- bare Mo(110), Br atom (bonded to H, and to 2 Mo of the surface) of intact adsorbed HBr, coverage 0.89 per nm²: r²SCAN+rVV10 (remark: at best metastable, as a reacted form is lower) d_Br-H 1.48 angstrom, shortest Br–Mo_surf bond distance 2.73 angstrom, longest Br–Mo(surf) bond length 2.77 angstrom, height relative to the topmost heavy atom of the surface before adsorption 2.4 angstrom
- amorphous Al2O3 with a surface fluorine density of 7.2 nm⁻², Br atom (bonded to H, and to Al of the surface; donating an H bond to F) of intact adsorbed HBr, adsorption density 0.90 nm⁻²: r²SCAN+rVV10 (remark: one small patch, and a learned potential made the glass; the surface is metastable, as it has a lower form; a bond of the surface opens) d_Br-H 1.49 angstrom, Br(adsorbate)-Al(surface) bond distance 2.65 angstrom, H-bond distance between its own H and the accepting F atom 1.57 angstrom, height relative to the topmost heavy atom of the surface before adsorption 0.8 angstrom
- clean Rh(111) surface, Br atom (bonded to H, and to Rh of the surface) of intact adsorbed HBr, adsorption density 1.01 nm⁻²: r²SCAN+rVV10 (remark: at best metastable, as a reacted form is lower) d_Br-H 1.44 angstrom, Br(adsorbate)-Rh(surface) bond distance 2.57 angstrom, height relative to the topmost heavy atom of the surface before adsorption 2.7 angstrom
- hydroxylated (-111) face of monoclinic-phase HfO2 bearing 2.3 terminal and 2.3 bridging OH groups per square nanometer, Br atom (bonded to H, and to Hf of the surface; donating an H bond to O) of intact adsorbed HBr, adsorption density 0.76 nm⁻²: r²SCAN+rVV10 (remark: at best metastable, as a reacted form is lower) d_Br-H 1.50 angstrom, Br(adsorbate)-Hf(surface) bond distance 3.20 angstrom, H-bond distance between its own H and the accepting O atom 1.67 angstrom, height relative to the topmost heavy atom of the surface before adsorption 1.1 angstrom
- clean β-Si3N4(0001) surface, Br atom (bonded to H, and to Si of the surface) of intact adsorbed HBr, adsorption density 0.67 nm⁻²: r²SCAN+rVV10 (remark: the surface is metastable, as it has a lower form; at best metastable, as a reacted form is lower) d_Br-H 1.44 angstrom, Br(adsorbate)-Si(surface) bond distance 2.49 angstrom, height relative to the topmost heavy atom of the surface before adsorption 1.6 angstrom
- gaseous hydrogen bromide (HBr), Br atom (bonded to H), gas phase, single molecule: r²SCAN+rVV10 d_Br-H 1.42 angstrom